Calculated properties

crystal  symmetry  system  method  result
LuMg2Cr3S8  R-3m  -  r²SCAN  bulk modulus 80 GPa
hexagonal CaBeP  P6_3/mmc  -  r²SCAN  density 2.61 g/cm³; energy above competing phases 95 meV/atom; cohesive energy 3.96 eV/atom; states at Fermi level 0.38 per eV per atom
monoclinic Ge3As2P  C2/m  -  an optimally tuned hybrid (PBE-based)  tuned share of exact exchange at short range 23.9 %; spread of the Wannier function that it's tuned on 3.66 Å²
Cu3Al  Pmmn  (021) surface  r²SCAN  surface energy 1.48 J/m²
MgGaF5  C2221  -  r²SCAN  calculated band gap 6.82 eV
monoclinic CaLaNiFeO6  Pc  -  r²SCAN  bulk modulus 176 GPa
cubic K6MgH8  Fm-3m  -  HSE  calculated band gap 3.35 eV
hexagonal Ag3BiO4  P6_3/mmc  -  HSE  calculated band gap 0.00 eV
Zn5TeSe4  I-4m2  -  r2SCAN+rVV10  formation energy -0.76 eV per atom
Fe3Pt4Ag  P4/mmm  -  r2SCAN+DMFT at 600 K with a fixed double counting  magnetic ions' share of the states at the poorer edge of the gap by DMFT, taken as 0 if there is no gap or a wide band sets it 0.00 %
monoclinic Sc2GeTe4  C2/m  -  HSE  calculated least direct gap 1.58 eV
wurtzite-derived Zn3MoN4  -  -  r2SCANh  net magnetic moment 0.00 μB per atom
cubic TiTaRu2  Fm-3m  -  r²SCAN  shear modulus 94 GPa; Young's modulus 250 GPa
monoclinic Bi5Ir2O12  C2/m  -  r²SCAN  formation energy -1.12 eV per atom
tetragonal MgPd4Au4(411)  I4/mmm  -  r²SCAN  surface energy 1.36 J/m²
orthorhombic Sr4FePtO8  Cmmm  -  HSE  volume 13.5 Å³ per atom